Calculated properties

- NaLi2LuP2 (space group P-3m1): GGA-PBEsol hole mass (harmonic mean over directions) 0.288 m_e, shear modulus (Hill average) 44.74 GPa, Young's modulus (Hill average) 99.14 GPa, elastic constant C11 140.2 GPa, elastic constant C12 24.87 GPa
- Cs3H2F (space group Cmcm): WC hole mass (harmonic mean over directions) 0.802 m_e, shear modulus (Hill average) 9.68 GPa, Young's modulus (Hill average) 23.90 GPa, highest zone-centre vibration of the computed cell 593.8 cm⁻¹, energy relative to the I4/mmm order -1.458 meV/atom, Poisson's ratio (Hill average) 0.235
- Cu2CdSiS2Se2 (space group C2): mBJ hole mass (harmonic mean over directions) 0.759 m_e
- PbCO3 (space group Pmmn), under 8 GPa: TASK (remark: doubtful) hole mass (harmonic mean over directions) 2.505 m_e
- TlRbK2Cl4 (space group P2/m): WC (remark: doubtful) hole mass (harmonic mean over directions) 1.734 m_e
- rhombohedral BiFeO3, +1.8% [0001]/[11-20] shear strain: GGA-PBEsol hole mass (harmonic mean over directions) 2.802 m_e, largest spin moment on one atom 3.519 μB, energy relative to the unstrained cell 0.442 meV/atom, shear stress 0.645 GPa [measured: unstrained BiFeO3 (perovskite, R3c): ordered moment = 3.7 μB (for Fe, neutron diffraction)]
- KClF6 (space group R-3m): r²SCAN hole mass (harmonic mean over directions) 4.244 m_e
- Mg3Cd3S4Se2 (space group P3m1), +3% biaxial strain in the (0001) plane: PBEsol+D3 hole mass (harmonic mean over directions) 0.501 m_e
- cubic perovskite LiTaO3: mBJ+SOC (remark: doubtful) hole mass (harmonic mean over directions) 1.832 m_e
- Ag2AsOF5 (space group Imm2): PBEsol+D3 (remark: doubtful) hole mass (harmonic mean over directions) 8.603 m_e
- ordered BiTeI0.5Cl0.5 (space group P3m1): GLLB-SC hole mass (harmonic mean over directions) 1.102 m_e
- BeSc2SiN4 (space group I-42m): LDA hole mass (harmonic mean over directions) 1.793 m_e
- zircon-type HfSiO4, ε_[110] = +1.5%, uniaxial: GGA-PBEsol hole mass (harmonic mean over directions) 2.237 m_e, energy relative to the unstrained cell 1.166 meV/atom, uniaxial stress, positive in tension 2.467 GPa
- HfTi2SiC4 (space group P3m1): LAK hole mass (harmonic mean over directions) 1.550 m_e
- CaAg2SnS4 (space group I-42m): mBJ hole mass (harmonic mean over directions) 0.886 m_e
- SnGe2O6 (space group P-31m): TPSS (remark: doubtful) hole mass (harmonic mean over directions) 2.034 m_e